Computed values

According to PBE+D3, an atomically thin sheet of GaS (2L, parallel orientation, S eclipsing S) has an electron affinity (EA) of 3.89 eV.

At the PET-MAD-S 1.6 (machine-learned potential) level, V₂NbCN₂ (Amm2, orthorhombic) shows a formation energy of -0.82 eV atom⁻¹.

According to GGA-PBE, NiPd (P4/nmm, tetragonal) ((4,4) superlattice) has a magnetic moment of 0.46 μB per atom.

At the LDA level, an atomically thin sheet of MoSe₂ (two monolayers stacked with a 180° twist, selenium over hollow sites) shows an electron affinity (EA) of 4.15 eV.

According to GGA-PBE, In₂GaN₃ (P3m1, trigonal) (remark: doubtful: it includes the strain energy of another functional's geometry) has a formation energy of 0.01 eV atom⁻¹.

According to SevenNet-l3i5 (machine-learned potential), Co₂PtCu (P2/m, monoclinic) has a G_VRH of 64.88 GPa, a modulus of elasticity (Hill average) of 176.9 GPa, a maximum phonon frequency at Γ (simulation cell) of 264.5 1/cm, a Voigt-Reuss-Hill Poisson ratio ν_VRH of 0.364, a polycrystalline longitudinal sound velocity of 4.921 km/s and a polycrystalline transverse sound velocity of 2.278 km/s.

At the WC level, ScVSiGe (P2₁, monoclinic) ((2,2) superlattice) shows a formation energy of -0.58 eV atom⁻¹.

At the GGA-PBE level, Zr₂SO (P6̄m2, hexagonal) shows a formation energy of -1.91 eV atom⁻¹.

At the r²SCAN level, In₄P₂SbAs (P4̄m2, tetragonal) ((2,2) superlattice) shows a volume per atom of 28.6 A^3/atom.

At the PBE+SOC level, an atomically thin sheet of MoSeTe (remark: doubtful) shows a VBM depth below vacuum of 5.36 eV.

At the GGA-PBEsol level, ScTaRuFe (P4mm, tetragonal) shows an average DOS within approximately ±0.4 eV of the Fermi level of 0.434 states/eV per atom.

At the GGA-PBEsol level, LaScNb2O8 (I-4) shows a formation energy of -3.17 eV atom⁻¹.

At the r²SCAN level, DyLuPt₂Bi₂ (P4̄m2, tetragonal) ((1,1) superlattice) (remark: doubtful: it includes the strain energy of another functional's geometry) shows a formation energy of -1.12 eV atom⁻¹.

According to MACE-MPA-0+D3(BJ) (machine-learned potential), Sr₄As₂O (I4/mmm, tetragonal) has a formation energy of -1.71 eV atom⁻¹.

According to GGA-PBEsol, Ti₂Zr₂SiGe (Amm2, orthorhombic) ((1,1) superlattice) has an average distance from Si to its 9 nearest neighbors of 2.732 angstrom.

At the AM05 level, PtNiGeSi (Pm, monoclinic) shows a computed band-gap energy of 0.00 eV.

At the GGA-PBEsol level, BaSrAl₈ (P4/mmm, tetragonal) ((1,1) superlattice) shows a computed band-gap energy of 0.00 eV.

At the PBE+D3(BJ) level, an atomically thin sheet of Zn₂AsBr (parallel bilayer, Br-on-Zn stacking) shows a unit-cell parameter a of 4.122 angstrom, an average nearest-neighbor distance of 2.446 angstrom, a thickness between the outermost atoms of 10.43 angstrom and an interlayer separation d (center to center) of 6.814 angstrom.

According to LDA, a sheet of GeSb2S4 (two layers, parallel, S over a deeper S) has an average DOS within approximately ±0.2 eV of the Fermi level of 0.101 states/eV per atom and a binding energy per unit area between the two layers of 0.307 J/m2.

At the MACE-MPA-0 (machine-learned potential) level, Mg₂AuAgCd₂ (P6̄m2, hexagonal) shows a formation energy of -0.21 eV atom⁻¹.

At the LDA level, an atomically thin sheet of BiSbSeTe₂ (remark: doubtful) shows a VBM depth below vacuum of 5.41 eV.

At the r2SCAN+D3(BJ) level, HfZrS₂SeTe (Cm, monoclinic) ((1,1) superlattice) shows an average DOS within approximately ±0.4 eV of the Fermi level of 0.150 states/eV per atom.

At the GGA-PBE level, Cd₂ZnSeSTe (Pmm2, orthorhombic) ((1,1) superlattice) shows a volume per atom of 28.4 A^3/atom.

According to LDA, a sheet of BiSbSe3 (two layers, parallel, Se over a deeper Se) (remark: doubtful: it includes the strain energy of another functional's geometry) has a binding energy per unit area between the two layers of 0.286 J/m2.